First-principles data

## NaCm(CO3)2 (#26)
r2SCAN results
electrons per atom (filled shells, O 2p): 4.7
band centre from the valence band top (filled shells, O 2p): -3.47 eV

## CsPb2VBr8 (#2)
r2SCAN+U+rVV10 results
electrons per atom (filled shells, Cs 5p): 6.0
band centre from the valence band top (filled shells, Cs 5p): -6.90 eV
electrons per atom (filled shells, Pb 6s): 2.0
band centre from the valence band top (filled shells, Pb 6s): -6.57 eV
electrons per atom (filled shells, Pb 6p): 1.4
electrons per atom (filled shells, V 3d): 3.5

## potassium oxopentachloromolybdate(V) (#62)
r2SCAN+U+rVV10 results
electrons per atom (filled shells, K 3p): 6.0
band centre from the valence band top (filled shells, K 3p): -11.55 eV
electrons per atom (filled shells, Mo 4d): 3.8
band centre from the valence band top (filled shells, Mo 4d): -3.61 eV
electrons per atom (filled shells, O 2p): 4.4
band centre from the valence band top (filled shells, O 2p): -3.52 eV

## C9H5N2NiS2 (#15)
r2SCAN+rVV10 results
electrons per atom (filled shells, H 1s): 0.6
band centre from the valence band top (filled shells, H 1s): -7.21 eV
electrons per atom (filled shells, S 3p): 4.2
band centre from the valence band top (filled shells, S 3p): -3.48 eV

## Pb4SnPoS4 (#160)
r2SCAN+rVV10 results
electrons per atom (filled shells, Pb 6s): 1.9
band centre from the valence band top (filled shells, Pb 6s): -7.72 eV
electrons per atom (filled shells, Pb 6p): 1.6
electrons per atom (filled shells, Sn 5s): 1.9
band centre from the valence band top (filled shells, Sn 5s): -5.86 eV
electrons per atom (filled shells, Sn 5p): 1.8

## HfZr3C2Se2 (P3m1)
r2SCAN results
electrons per atom (filled shells, Hf 5d): 2.9
electrons per atom (filled shells, Zr 4d): 2.9
band centre from the Fermi level (filled shells, Zr 4d): -3.46 eV
electrons per atom (filled shells, C 2p): 3.3
band centre from the Fermi level (filled shells, C 2p): -3.65 eV
electrons per atom (filled shells, Se 4p): 4.6

## LiTlHfF6 (#163)
r2SCAN results
electrons per atom (filled shells, F 2p): 5.6
band centre from the valence band top (filled shells, F 2p): -2.76 eV

## lead-tin yellow type I (Pb2SnO4) (#135)
r2SCAN results
electrons per atom (filled shells, Sn 5p): 0.9
band centre from the valence band top (filled shells, Sn 5p): -3.97 eV
electrons per atom (filled shells, O 2p): 5.0
band centre from the valence band top (filled shells, O 2p): -2.54 eV

## LaPO4 (Pnma)
r2SCAN results
electrons per atom (filled shells, La 5d): 1.0
band centre from the valence band top (filled shells, La 5d): -3.31 eV
electrons per atom (filled shells, La 4f): 0.2
band centre from the valence band top (filled shells, La 4f): -2.17 eV
electrons per atom (filled shells, P 3p): 1.0
band centre from the valence band top (filled shells, P 3p): -4.90 eV

## Mg8Rh2Ir (#12)
r2SCAN results
electrons per atom (filled shells, Rh 4d): 9.0
band centre from the Fermi level (filled shells, Rh 4d): -2.10 eV
electrons per atom (filled shells, Ir 5d): 8.7
band centre from the Fermi level (filled shells, Ir 5d): -2.16 eV

## Bi(CO3)F (#189)
r2SCAN results
electrons per atom (filled shells, O 2p): 4.8
band centre from the valence band top (filled shells, O 2p): -3.23 eV
electrons per atom (filled shells, F 2p): 5.6
band centre from the valence band top (filled shells, F 2p): -3.90 eV

## TlBiMg2O6 (#146)
r2SCAN results
electrons per atom (filled shells, Bi 6p): 1.1
band centre from the valence band top (filled shells, Bi 6p): -3.55 eV
electrons per atom (filled shells, O 2p): 5.1
band centre from the valence band top (filled shells, O 2p): -1.76 eV

## VIrGe (#187)
r2SCAN results
electrons per atom (filled shells, Ge 4p): 2.9
band centre from the Fermi level (filled shells, Ge 4p): -4.51 eV

## SrMg2Au2 (#139)
r2SCAN results
electrons per atom (filled shells, Au 5d): 9.8
band centre from the Fermi level (filled shells, Au 5d): -4.96 eV

## Na5LiNi2(CO3)2(PO4)2 (#6)
r2SCAN+U results
electrons per atom (filled shells, Ni 3d): 8.2
band centre from the valence band top (filled shells, Ni 3d): -2.33 eV
electrons per atom (filled shells, C 2p): 1.4
band centre from the valence band top (filled shells, C 2p): -6.11 eV
electrons per atom (filled shells, P 3p): 1.1
band centre from the valence band top (filled shells, P 3p): -5.14 eV

## Ac2MnCrO6 (#65)
r2SCAN+U results
electrons per atom (filled shells, Mn 3d): 4.9
band centre from the Fermi level (filled shells, Mn 3d): -4.54 eV
electrons per atom (filled shells, Cr 3d): 4.1
band centre from the Fermi level (filled shells, Cr 3d): -3.07 eV
electrons per atom (filled shells, Ac 6d): 1.0
band centre from the Fermi level (filled shells, Ac 6d): -4.41 eV